BaNiSiGe in Pm, #6 by N12 (remark: doubtful: it includes the strain energy of another functional's geometry) -> BaNiGe$_{2}$–BaNiSi$_{2}$ mixing energy (Cmcm endmembers as reference) 8.472 meV atom⁻¹